Computed values

Sr$_{3}$BaS$_{4}$ in #123
functional: GGA-PBEsol
reciprocal of the direction-averaged inverse hole effective mass: 0.512 mₑ
Voigt–Reuss–Hill shear modulus: 31.49 GPa
Young's modulus E in the Hill approximation: 78.37 GPa
C$_{11}$: 90.44 GPa
C$_{12}$: 44.38 GPa

Cs$_{2}$MoOI$_{5}$ in #107
functional: r²SCAN
remark: not the ground state
reciprocal of the direction-averaged inverse hole effective mass: 0.845 mₑ
largest local spin magnetic moment μ$_{spin}$: 0.465 μ_B

Co4P4SeS3 in R3
functional: HSE
reciprocal of the direction-averaged inverse hole effective mass: 0.339 mₑ
mixing enthalpy with respect to P213 CoPSe and P213 CoPS: 11.49 meV atom⁻¹

Al5AsSb4 in R3m
functional: vdW-DF2
reciprocal of the direction-averaged inverse hole effective mass: 0.198 mₑ

Mg$_{3}$ZnO$_{2}$S$_{2}$ in #5
functional: GGA-PBEsol
remark: doubtful
reciprocal of the direction-averaged inverse hole effective mass: 4.182 mₑ

Na2AgTlBr6 in R3
functional: DFT-LDA
remark: doubtful: the gap is so narrow that the bands may be inverted
reciprocal of the direction-averaged inverse hole effective mass: 1.289 mₑ

Ag₂Ga₂SeSTe₂ in P1
functional: r²SCAN
reciprocal of the direction-averaged inverse hole effective mass: 0.235 mₑ

Cd$_{6}$HfO$_{8}$ in #225
functional: r²SCAN
reciprocal of the direction-averaged inverse hole effective mass: 0.863 mₑ

HfSn$_{2}$GeO$_{8}$ in #65
functional: r²SCAN+rVV10
reciprocal of the direction-averaged inverse hole effective mass: 1.677 mₑ

Mg$_{2}$Zn$_{5}$O$_{7}$ in #160
functional: GGA-PBEsol
reciprocal of the direction-averaged inverse hole effective mass: 0.703 mₑ
Voigt–Reuss–Hill shear modulus: 41.33 GPa
Young's modulus E in the Hill approximation: 112.7 GPa
C$_{11}$: 213.6 GPa
C$_{12}$: 109.1 GPa

Zr$_{2}$N$_{2}$O in #139
functional: LAK
remark: doubtful
reciprocal of the direction-averaged inverse hole effective mass: 0.772 mₑ

AgBiSTe in #160
functional: LMBJ
reciprocal of the direction-averaged inverse hole effective mass: 0.310 mₑ

CdAlSbSe in R3m
functional: HLE17
reciprocal of the direction-averaged inverse hole effective mass: 0.235 mₑ

Cu$_{4}$Mg$_{2}$SiGeS$_{8}$ in #6
functional: r²SCAN+rVV10
reciprocal of the direction-averaged inverse hole effective mass: 0.762 mₑ

ScAlO3 in P21/m
functional: GGA-PBEsol
remark: doubtful
reciprocal of the direction-averaged inverse hole effective mass: 2.296 mₑ

Ge2PtSe3S3 in Cm
functional: r²SCAN+rVV10
reciprocal of the direction-averaged inverse hole effective mass: 0.448 mₑ
largest normal-mode wavenumber at the simulation cell's Brillouin-zone center: 341.4 cm^-1
mixing enthalpy with respect to C2/m Ge$_{2}$PtS$_{6}$ and C2/m Ge$_{2}$PtSe$_{6}$: 15.89 meV atom⁻¹

Ga$_{4}$BSb$_{5}$ in #82
functional: AM05
reciprocal of the direction-averaged inverse hole effective mass: 0.072 mₑ

RaSnCl3F3 in P1
functional: GGA-PBEsol
remark: doubtful
reciprocal of the direction-averaged inverse hole effective mass: 6.144 mₑ

InGaS$_{2}$ in #15
functional: WC
reciprocal of the direction-averaged inverse hole effective mass: 0.464 mₑ

Ra2ZnF6 in P-3m1
functional: mBEEF
remark: doubtful
reciprocal of the direction-averaged inverse hole effective mass: 3.782 mₑ

Ba2SiGeO6 in P21
functional: r²SCAN
remark: doubtful
reciprocal of the direction-averaged inverse hole effective mass: 4.676 mₑ

Rb$_{2}$AuCl in #63
functional: GGA-PBEsol
remark: doubtful: the gap is so narrow that the bands may be inverted
reciprocal of the direction-averaged inverse hole effective mass: 0.693 mₑ

LuInTa$_{2}$O$_{8}$ in #8
functional: r²SCAN
reciprocal of the direction-averaged inverse hole effective mass: 4.190 mₑ

Li$_{2}$BaCaP$_{2}$ in #164
functional: DFT-LDA
reciprocal of the direction-averaged inverse hole effective mass: 0.206 mₑ
Voigt–Reuss–Hill shear modulus: 38.57 GPa
Young's modulus E in the Hill approximation: 92.90 GPa
C$_{11}$: 111.1 GPa
C$_{12}$: 23.30 GPa